We ran r2SCAN meta-GGA on the C–C complex (C_Si–C_i) in 4H-SiC (space group P63mc, no. 186) (4H polytype, charge +2, Cs symmetry, local vibrational mode: the 5th highest of 5, mostly of atoms other than the defect's C and C, in a phonon gap) (remark: its lab check passed, but had no case like this) and found that its harmonic vibrational wavenumber is 698 cm-1.

We ran r2SCAN ΔSCF on r2SCAN+rVV10 geometries on a surface In atom (bonded to 3 O, and to C of the adsorbate; 0.5 Å below the adsorbate-free surface's top heavy atom) beside reacted ZnEt2 (split into C2H5Zn (on O) and C2H5 (on In)) on bare amorphous InGaZnO4 (coverage 0.86 per nm²) (remark: its lab check passed, but had no case like this; one small patch, and a learned potential made the glass; its calibration, in a metal, may not carry over; other products may be lower) and found that its BE(In 3d5/2) relative to E_vac of the surface prior to adsorption (single-line experimental calibration) is 450.18 eV.

When surface decomposition of C2H5* to CH3CH* + H* on the Si termination of CoSi2(111) is calculated with harmonic transition-state theory on rev-vdW-DF2 (remark: this method missed its lab check on barriers), the log10 of the forward rate constant in s⁻¹ at 200 °C is 6.6, the log10 of the forward rate constant in s⁻¹ at 300 °C is 7.6, the log10 of the forward rate constant in s⁻¹ at 400 °C is 8.3 and the common logarithm of the rate constant of the back reaction in s⁻¹ per site, at 300 °C and unit coverages is 9.8.

We ran transition-state theory on optB88-vdW//r2SCAN+rVV10 on the reaction Ru(PhEt)(Et-chd) → Ru(PhEt)* + Et-chd* (Ru(PhEt)(Et-chd) = (1-ethyl-1,4-cyclohexadiene)(ethylbenzene)ruthenium) at a full inhibitor layer of ethanol (bound by EtOH → C2H5O* + ½ H2; 6.7 per nm²) on bare (100) face of TiN (A = 1.78 nm², P = 10 Pa) (remark: not checked against measurements; a surface atom is drawn up, over an unknown barrier; from a constrained structure, not a true saddle; its electronic state is in doubt; the final products' energy is unknown; with estimated vibrations) and found that its common logarithm of the net per-site reaction rate in s⁻¹ at 150 °C, competition from other reactions ignored is -73.1, its common logarithm of the net per-site reaction rate in s⁻¹ at 250 °C, competition from other reactions ignored is -59.4 and its common logarithm of the net per-site reaction rate in s⁻¹ at 350 °C, competition from other reactions ignored is -50.1.